Mn2NiGa [Fm-3m, cubic] / r2SCAN / decomposition energy (negative if stable): 45 meV/atom / D(EF): 0.51 per eV per atom
Zn3WO5 [P1, triclinic] / r2SCAN / decomposition energy (negative if stable): 70 meV/atom
TiMo4Ga2 [Pmm2, orthorhombic] / r2SCAN / decomposition energy (negative if stable): 3 meV/atom
Nd2Tb4O8(O2) [C2/m, monoclinic] / r2SCAN / decomposition energy (negative if stable): 48 meV/atom
Sr3Y2Sb4 [R3, rhombohedral] / r2SCAN / decomposition energy (negative if stable): 77 meV/atom
Ti2SiS5 [P1, triclinic] / r²SCAN+rVV10 / decomposition energy (negative if stable): 36 meV/atom / D(EF): 0.35 per eV per atom
NiWN2 [P63/mmc] / r2SCAN (remark: with spin-orbit coupling) / decomposition energy (negative if stable): 31 meV/atom
Sn2GeAs4 [P-1] / r²SCAN+rVV10 / decomposition energy (negative if stable): 31 meV/atom
AlSi5B23 [P1] / r²SCAN+rVV10 / decomposition energy (negative if stable): 19 meV/atom
Ag6Au2Te3S [Imm2, orthorhombic] / r²SCAN+rVV10 (remark: with spin-orbit coupling) / decomposition energy (negative if stable): 53 meV/atom
CoScVS4 [P4122, tetragonal] / r²SCAN+rVV10 / decomposition energy (negative if stable): 48 meV/atom / cohesive energy of the solid: 5.13 eV/atom
MnFeF6 [C2/c, monoclinic] / r²SCAN+U / decomposition energy (negative if stable): 16 meV/atom
NbCo2CdP3 [Amm2, orthorhombic] / r²SCAN+rVV10 / decomposition energy (negative if stable): 52 meV/atom
FePtSi2 [P21/m] / r2SCAN / decomposition energy (negative if stable): -13 meV/atom
HfC2O5 [P-1, triclinic] / r²SCAN+rVV10 / decomposition energy (negative if stable): 94 meV/atom
SrScZrAs3 [P21/m, monoclinic] / r2SCAN / decomposition energy (negative if stable): 27 meV/atom / D(EF): 0.14 per eV per atom